A neutral O interstitial in K3CrO8 (space group I-42m) (24-atom cell, from the pure elements) was studied in OFR2 (remark: doubtful: it includes the strain energy of another functional's geometry), where its formation energy equals 1.01 eV.

Within r2SCAN+D3(BJ), the neutral Rb vacancy in monoclinic ZrLi2Rb2Te4 (space group C2, no. 5) (36-atom cell, from the pure elements) (remark: doubtful: it includes the strain energy of another functional's geometry) is found to have a formation energy of 3.50 eV.

Within r2SCAN, the neutral Sn vacancy in tetragonal SnPd5Ge (space group P4/mmm, no. 123) (28-atom cell, from the pure elements) is found to have a formation energy of 3.34 eV.

The neutral Rb vacancy in trigonal ordered Rb0.5K0.5CdAs (space group P-3m1, no. 164) (24-atom cell, from the pure elements) was studied in rSCAN (remark: doubtful: it includes the strain energy of another functional's geometry), where its formation energy equals 2.16 eV.